Simulation summary

Within PET-MAD-S 1.6+D3(BJ) (machine-learned potential), orthorhombic In3PAsSb in Imm2 is found to have a mean atomic volume of 29.1 Å³/atom.

Within DFT-r2SCAN, orthorhombic CaBrCl in P21212 (2 + 2 superlattice) is found to have a D_calc of 2.810 g cm⁻³, a mean NN distance of 2.781 angstrom, a lattice parameter a of 6.426 angstrom, a b of 6.712 angstrom, a unit-cell edge length c of 8.519 angstrom and a mean nearest-neighbour (NN) distance of chlorine for a coordination number of 3 of 2.777 angstrom.